We ran HSE06 on r2SCAN geometries on O on Si's site at the 30° Shockley partial in Si (space group Fd-3m) (Burgers vector 1/6⟨112⟩, line along ⟨110⟩, glide plane (111), core structure: glide set, with its core atoms paired along the line, one defect per 15.4 Å of line) (remark: the same calculation in r2SCAN missed its lab check) and found that its binding energy to the dislocation (positive if they attract, charge 0) is 1.87 eV.

We ran r2SCAN on Si-site As at the Si core of the 90° Lomer dislocation in cubic silicon carbide (space group F-43m, no. 216) (Burgers vector 1/2⟨110⟩, line along ⟨110⟩, glide plane (001), core structure: 5/7 ring, one defect per 12.3 Å of line) (remark: this method missed its lab check in Si; the crystal between the cell's cores is strongly sheared) and found that its binding energy to the dislocation (positive if they attract, Fermi level 0.34 eV above the valence band) is 0.78 eV and its binding energy to the dislocation (positive if they attract, Fermi level 1.66 eV above the valence band) is 0.78 eV.